First-principles data

1. YAg6Al4 (space group P-6m2), In_Ag defect (11-fold site), 1 in 18: PET-OMAD-S (machine-learned potential) substitution energy 0.43 eV
2. delta-Al3Ni2 (space group P-3m1): GAM DOS within ~0.4 eV of EF 0.314 states/eV per atom
3. AgZn2AlS4 (space group I-42m): GGA-PBEsol bulk modulus K 77 GPa
4. MgHfNiZn (1 1 0) surface (space group F-43m), 6.7 Å film: r2SCAN+rVV10 DOS within ~0.2 eV of EF 0.734 states/eV per atom
5. Heusler Ni2CuSb (1 1 0) surface, 4.2 Å film: HSE DOS within ~0.2 eV of EF 0.537 states/eV per atom
6. Y5CuGa4 (1 0 1) surface (space group P4/mmm), 10.2 Å film: r2SCAN+SOC DOS within ~0.2 eV of EF 0.782 states/eV per atom
7. Nb2Sn3S6Se4 (space group P1), vanadium on the Sn site (next to 4 S and 2 Se), 1 in 6: HSE06+D3(BJ) (remark: doubtful: the moment doesn't fit the electron count, so bands are partly filled on this k-mesh) total spin magnetic moment of the cell 2 μB, highest spin magnetic moment among all atomic sites 1.857 μB
8. IrRuRh4Ni2Al8 (space group Imm2): SOGGA (remark: doubtful: it includes the strain energy of another functional's geometry) formation energy referenced to the Amm2 phases of RuRh2NiAl4 and IrRh2NiAl4 2.101 meV per atom